Calculated properties

Compound & Space group & Functional & Result \\
\hline
Sc3Rh4P4 & Immm & r2SCAN & average interband dielectric loss factor ε″ over the 800–2500 nm band 21 \\
La$_3$Sb$_2$O & Pnma & r2SCAN+rVV10 & ⟨q$_{Bader}$⟩(La) 1.62 e; ⟨q$_{Bader}$⟩(Sb) -1.75 e; ⟨q$_{Bader}$⟩(O) -1.38 e \\
C$_{20}$H$_{20}$I$_3$N$_4$O$_2$Re & P-1 & r2SCAN+rVV10 & B/G 2.81; longitudinal sound velocity v$_L$ 2.50 km/s; transverse speed of sound 1.23 km/s; mean sound velocity v$_m$ 1.38 km/s; T$_D$ 177 K; minimum lattice thermal conductivity κ$_{min}$ 0.51 W/m-K \\
Fe2Rh3Al & Cmmm & r2SCAN & single-crystal elastic constant C11 349 GPa; single-crystal elastic constant C12 132 GPa; single-crystal elastic constant C13 158 GPa; single-crystal elastic constant C22 357 GPa; single-crystal elastic constant C23 153 GPa; single-crystal elastic constant C33 327 GPa \\
IrTiSc & Pnma & r2SCAN & free-carrier plasma energy without interband screening 2.71 eV; lowest unscreened intraband plasma energy over electric-field directions 2.19 eV; position of the lowest plasmon resonance 13.88 eV; opaque-surface solar absorptance α$_{sol}$ 50 %; T$_{lum}$ (film thickness 10 nm) 30 %; width of the photon-energy range with hyperbolic dispersion 0.00 eV \\
ZrY$_3$S$_6$ & R-3 & r2SCAN & plasma frequency ω$_p$ 0.25 eV; v$_F$,rms 1.04 ×10⁵ m/s; ρ$_0$ × λ 914 ×10⁻¹⁶ Ω m²; ħω_p,min 0.24 eV; largest intraband plasma frequency 0.26 eV; resistivity scaling figure of merit ρλ for the best axis 856 ×10⁻¹⁶ Ω m² \\
NiCa$_2$H$_6$ & Fm-3m & r2SCAN & net magnetic moment μ 0.00 μB/atom \\
Sc8CuC4 & I4/m & r2SCAN & ⟨q$_{Bader}$⟩(Sc) 1.46 e; ⟨q$_{Bader}$⟩(Cu) -2.10 e; ⟨q$_{Bader}$⟩(C) -2.39 e \\
GaCu$_6$Ge & P-6m2 & r2SCAN & Cu 3d partial density of states at the Fermi level per eV per Cu atom 0.12; Ga 4s partial density of states at the Fermi level per eV per Ga atom 0.081; Ga 4p partial density of states at the Fermi level per eV per Ga atom 0.53; Ge 4s partial density of states at the Fermi level per eV per Ge atom 0.084; Ge 4p partial density of states at the Fermi level per eV per Ge atom 0.45 \\
Mn$_4$ZnSe$_8$ & F-43m & r2SCAN & mean atomic volume 21.9 Å³ per atom \\
In$_3$Pt$_2$TiSc$_2$ & Amm2 & r2SCAN & g(E$_F$) 0.43 per eV per atom \\
LiMnVP$_2$O$_8$F$_2$ & P1 & HSE06 & computed band gap E$_g$ 3.07 eV \\
BaSrIn6 & Pmm2 & r2SCAN & ε$_2$ at 0.5 eV excluding the intraband (Drude) term 55; ε$_2$ at 0.75 eV excluding the intraband (Drude) term 47; ε$_2$ at 1 eV excluding the intraband (Drude) term 32; ε$_2$ at 1.25 eV excluding the intraband (Drude) term 27; ε$_2$ at 1.5 eV excluding the intraband (Drude) term 24; ε$_2$ at 2 eV excluding the intraband (Drude) term 24 \\
HfLa$_3$N$_4$ & Cmmm & r2SCAN & g(E$_F$) 0.19 per eV per atom \\
Ca2MnAl2Si3O13 & P21/m & r2SCAN+U & mean atomic volume 11.3 Å³ per atom \\
MoTaS$_4$ & Pm & r2SCAN+rVV10 shifted to the HSE06 gap & computed absorption onset relative to the band gap 0.15 eV; energy at which direct absorption first reaches 10 per micrometre 0.74 eV; direct optical absorption coefficient α at λ = 589 nm 1.3 per μm; ideal solar cell efficiency for a 0.5 μm thick absorber with direct absorption only 16.5 % \\